Computed values

DFT (r2SCAN) run on Rb2Sn2O3 [R-3m] finished: heat of formation = -1.57 eV atom⁻¹
r2SCAN+U run on copper manganese telluride Cu₄MnTe₄ [C2/m, monoclinic] finished: heat of formation = -0.15 eV atom⁻¹
hybrid DFT (HSE06) run on In₂GeSe [I4̄2d, tetragonal] finished: heat of formation = -0.30 eV atom⁻¹
DFT (r2SCAN) run on intermetallic BaCaMg [I4/mmm, tetragonal] finished: heat of formation = 0.00 eV atom⁻¹